Simulation summary

According to rev-vdW-DF2, the band of the bend of OH bonded to Hf and Si (one mode per cell) at the reacting site before the step O-HfCl3* + tBuOH → O-HfCl2(OtBu)* + HCl (earlier: HfCl4 binds at O-H and loses Cl as HCl) on α-cristobalite SiO2(101) with 4.9 single silanols per nm² (1.6 nm² cell) (remark: such values missed their lab check in r2SCAN+rVV10) has a vibrational frequency in the harmonic approximation of 1118 cm-1. At the rev-vdW-DF2 level, a single Ga atom adsorbed on monolayer WSe₂ (remark: the same calculation in r2SCAN+rVV10 missed its lab check on metal adatoms) shows an energy change on adsorbing an isolated atom on the surface (negative if bound) of -0.977 eV. According to DD-PBE0 on HSE06 geometries, a defect pair of an In-site vacancy and P on the In site (V_In–P_In) in zinc-blende indium phosphide (charge 0, spin 1/2, about Cs symmetry, nucleus: In with 4 P at 2.51 to 2.73 Å, 6.27 Å from the atom with the most spin, mean of 2 alike) (remark: a lower, rearranged state exists) has a Voronoi spin population of the atom of 0.008 electrons. According to PBEsol, Be on the Ti site (Be_Ti) in rock-salt titanium carbide (remark: not checked against measurements) has a P_min, lowest principal value of the elastic dipole tensor Pij (P > 0 for expansion) of -3.1 eV, a middle principal value of the elastic dipole tensor Pij (positive = expands the crystal) of -3.1 eV and a largest principal value of the elastic dipole tensor (positive for lattice expansion) of -1.6 eV. According to LAK on r2SCAN geometries, an O atom (bonded to 2 Ga and 1 Zn; 3.99 Å from the defect) at interstitial H (charge -1; as H on metal; nearest metals Ga at 1.5 Å, Zn at 2.1 Å, Ga at 2.7 Å, Zn at 2.9 Å and Ga at 3.1 Å) in amorphous gallium zinc oxide with an atomic Ga:Zn ratio of 1:1 (remark: such values missed their lab check; a learned potential made the glass; usually not the lowest form at this charge) has a ¹⁷O C_Q of 5.26 MHz. According to LAK on r2SCAN geometries, an O atom (neighbours Zn at 2.09 Å (which has 3 O), In at 2.11 Å (5 O), In at 2.11 Å (5 O), In at 2.33 Å (6 O); 2.56 Å from the defect) at interstitial H (charge -1; as H on metal; nearest metals Zn at 1.6 Å, In at 1.9 Å, In at 2.8 Å, Ga at 3.1 Å and In at 3.4 Å) in amorphous In-Ga-Zn oxide (In:Ga:Zn = 3:2:1) (remark: such values missed their lab check; a learned potential made the glass; usually not the lowest form at this charge; includes a lasting rearrangement of the glass; the sign means little, as η is near 1) has a ¹⁷O C_Q of 1.62 MHz and an asymmetry parameter η of the electric field gradient tensor of 0.77. According to HSE06 on r2SCAN geometries, a Zn atom (bonded to 4 O at 1.90 to 2.04 Å) in amorphous 1:1:2 indium-gallium-zinc oxide (undefected host, quenched structure no. 8) (remark: such values missed their lab check; a learned potential made the glass) has a ⁶⁷Zn quadrupole coupling C_Q (eQV_zz/h) of -22.7 MHz. According to HSE06 on r2SCAN geometries, an extra Co atom in amorphous TeO2 (Fermi level at mid-gap) (remark: not checked against measurements; a learned potential made the glass) has a lowest-energy charge state of 2 e. At the r2SCAN+rVV10 level, GaMe3 adsorbed on zinc-blende ZnS(110), with one H2S for each top Zn, a third of them split into SH and H (coverage 0.82 × 10¹⁴ cm⁻², molecular state) shows a shortest adsorbate–surface Ga–S distance of 2.59 Å and a largest adsorption-induced change in Ga-C bond length of 0.039 Å. According to r2SCAN+rVV10, a free-standing Hf₀.₅Zr₀.₅O₂ slab (parent phase: tetragonal P42/nmc, orientation: (001), cation layers: 6) (uncapped, strained +1.5% along both in-plane axes, Hf and Zr each occupying every other cation plane, face indexed on a 3.6 × 3.6 × 5.2 Å lattice) (remark: not checked against measurements; it may have no barrier to the lower form; only metastable) has an average Bader charge on the cations of cation plane 1, counting inwards from the surface (mean of the two sides) of 2.59 e, an average Bader charge on the cations of cation plane 2, counting inwards from the surface (mean of the two sides) of 2.66 e and an average Bader charge on the cations of cation plane 3, counting inwards from the surface (mean of the two sides) of 2.67 e. At the RPBE ΔSCF on r2SCAN+rVV10 geometries level, a surface W atom (bonded to H and 10 W; level with the adsorbate-free surface's top heavy atom; one of 2 alike) beside the adsorbed product of the step BH3 → BH2* + H* on W(110) (clean surface) (adsorbed at a surface density of 0.88 × 10¹⁴ per cm²) (remark: its lab check passed, but had no case like this; the product may have lower forms) shows a W 4f7/2 core-level binding energy relative to EF (calibrated against one experimental peak) of 31.19 eV and a ΔBE(W 4f7/2) vs. the substrate peak of -0.20 eV. According to RPBE//r2SCAN+rVV10, the reaction H2O(g) → O(surface) + H2(g) on initially bare Ag(100), after adsorbing 24.1 O per nm² (1.33 nm² cell) (remark: r2SCAN+rVV10 missed its lab check; a rebuilt layer, which a real surface needn't reach; the slab may be too thin) has an average reaction energy from zero to this coverage of 2.33 eV.